DFT results

formula  space group  method  net magnetic moment μ [μB per atom]
ordered BaGa₀.₅Al₀.₅  #160  r2SCAN+rVV10  0.0
La₄IrAg₂  #12  r2SCAN meta-GGA  0.0